Within HSE06, a B–vacancy defect pair (B_Si–Va_C) in 3C-SiC (space group F4̄3m) (ground-state structure at each charge state q) (remark: not checked against measurements) is found to have a change in formation energy at a hydrostatic volume change of -1.5% (charge +1, Fermi level at the valence band top) of -157 meV, a change in formation energy at a hydrostatic volume change of +1.5% (charge +1, Fermi level at the valence band top) of 142 meV, a change in formation energy at -2% biaxial strain in the (001) plane in the most favourable orientation (charge +1, Fermi level at the valence band top) of -240 meV, a change in formation energy at +2% biaxial strain in the (001) plane in the most favourable orientation (charge +1, Fermi level at the valence band top) of 361 meV, a change in formation energy at -1% strain under uniaxial stress along [110] in the most favourable orientation (charge +1, Fermi level at the valence band top) of -65 meV and a change in formation energy at +1% strain under uniaxial stress along [110] in the most favourable orientation (charge +1, Fermi level at the valence band top) of 48 meV. Within ωB97X-D3(BJ), the product complex of the gas-phase silylation Ru(acac)2(CO)2 + Si2H6 → Ru(SiH3)(acac)(CO)2 + SiH3OC(CH3)(CHC(CH3)(O)) (singlet; acac: acetylacetonate) is found to have an entropy at 298 K and 1 bar relative to the separated reactants of -167.6 J/(mol K) and a total Hirshfeld charge on the first reactant's atoms of 0.02 e.